Computed values

- IrCa4(0 0 1) surface (I41/amd), 4.0 Å thick layer: vdW-DF (remark: doubtful: it includes the strain energy of another functional's geometry) surface energy σ 0.6 J/m^2
- YScGa (Pnma), (001) surface, 8.2 Å film: DFT (PBEsol) surface energy σ 1.3 J/m^2
- FeYB(1 0 0) surface (P4/nmm), 12.3 Å thick layer: HSE06 hybrid DFT (remark: doubtful: it includes the strain energy of another functional's geometry) surface energy σ 1.9 J/m^2
- Al4InAs4Sb(11-20) surface (R3m), 8.3 Å thick layer: DFT (PBEsol) surface energy σ 0.6 J/m^2
- Ir8W(0 0 1) surface (I4/mmm), 3.8 Å thick layer: r2SCAN meta-GGA surface energy σ 3.3 J/m^2
- ZnRh5Mo4(1 0 1) surface (P4/mmm), 5.4 Å thick layer: HISS (remark: doubtful: it includes the strain energy of another functional's geometry) surface energy σ 2.9 J/m^2
- YAl3O6 (C2/c), (100) surface, 9.6 Å film: DFT (PBEsol) surface energy σ 2.0 J/m^2
- V2Ga2O7(1 1 0) surface (C2/m), 14.6 Å thick layer: HSE06 hybrid DFT (remark: doubtful: it includes the strain energy of another functional's geometry) surface energy σ 0.4 J/m^2
- In2Ga2P3As (P3m1), (11-20) surface, 6.0 Å film: DFT (PBEsol) surface energy σ 0.6 J/m^2
- CoW(11-20) surface (R-3m), 5.4 Å thick layer: DFT (PBEsol) surface energy σ 2.8 J/m^2
- AgAu(0 0 1) surface (Imma), 12.1 Å thick layer: MACE-MPA-0 (machine-learned potential) surface energy σ 0.8 J/m^2
- CuAgCaSi2(1 0 0) surface (I-4m2), 6.2 Å thick layer: r²SCAN+rVV10+SOC surface energy σ 1.4 J/m^2
- Rh8Al (I4/mmm), (110) surface, 11.3 Å film: r2SCAN meta-GGA surface energy σ 2.4 J/m^2
- Al2CuSe3I(0 1 0) surface (Cm), 9.7 Å thick layer: DFT (PBEsol) surface energy σ 0.5 J/m^2
- chalcopyrite ZnSiSb2(1 1 0) surface, 12.8 Å thick layer: r²SCAN+D4 surface energy σ 0.7 J/m^2
- L12 TiPd3 (Pm-3m), (311) surface, 5.8 Å film: r2SCAN meta-GGA surface energy σ 2.0 J/m^2
- Pd3ZnIn2 (P4/mmm), (101) surface, 12.0 Å film: SevenNet-l3i5 (machine-learned potential) surface energy σ 1.1 J/m^2
- Nb3As2P(0 1 0) surface (Imm2), 10.2 Å thick layer: HSE06 hybrid DFT (remark: doubtful: it includes the strain energy of another functional's geometry) surface energy σ 2.8 J/m^2
- SnZn5Ca6(0 0 1) surface (Immm), 7.7 Å thick layer: r²SCAN+D3(BJ) surface energy σ 0.9 J/m^2
- Ga2Co3V(1 1 0) surface (P4/mmm), 7.6 Å thick layer: r2SCAN meta-GGA (remark: doubtful: the cells may be in different spin or electronic states, so their differences needn't come from the stated change) surface energy σ 2.1 J/m^2
- PtRhGe(1 1 0) surface (F-43m), 10.1 Å thick layer: MS-PBEl (remark: doubtful: it includes the strain energy of another functional's geometry) surface energy σ 1.7 J/m^2
- ordered Cd0.5Zn0.5S(1 1 0) surface (Pmn21), 13.7 Å thick layer: DFT (PBEsol) surface energy σ 0.4 J/m^2
- ordered Zr0.5Ti0.5N(10-10) surface (P-3m1), 6.3 Å thick layer: DFT (PBEsol) surface energy σ 2.9 J/m^2
- SnInCu2(1 0 0) surface (Pmmn), 8.2 Å thick layer: HSE06 hybrid DFT (remark: doubtful: it includes the strain energy of another functional's geometry) surface energy σ 0.9 J/m^2
- MgBaSi(0 1 0) surface (Pnma), 4.8 Å thick layer: DFT-LDA (remark: doubtful: it includes the strain energy of another functional's geometry) surface energy σ 0.7 J/m^2
- CrMn2Si (P4/mmm), (110) surface, 3.9 Å film: WC (remark: doubtful: it includes the strain energy of another functional's geometry) surface energy σ 2.3 J/m^2
- Ir4Ru(1 1 0) surface (I4/m), 17.1 Å thick layer: r²SCAN+SOC (remark: doubtful: it includes the strain energy of another functional's geometry) surface energy σ 3.4 J/m^2
- InFe2Nb(1 1 0) surface (Fm-3m), 6.4 Å thick layer: PET-OMat-S (machine-learned potential) surface energy σ 1.8 J/m^2
- In4AsSb3 (C2/m), (010) surface, 4.2 Å film: DFT-LDA (remark: doubtful: it includes the strain energy of another functional's geometry) surface energy σ 0.5 J/m^2
- Zn4Cu4Ca(1 0 1) surface (I4/m), 7.6 Å thick layer: HSE03 (remark: doubtful: it includes the strain energy of another functional's geometry) surface energy σ 1.0 J/m^2
- Ag2ClBr (I-42d), (110) surface, 6.4 Å film: DFT (PBEsol) surface energy σ 0.1 J/m^2
- Heusler InPd2Ti(1 1 0) surface, 11.2 Å thick layer: r²SCAN+rVV10+SOC (remark: doubtful: it includes the strain energy of another functional's geometry) surface energy σ 1.7 J/m^2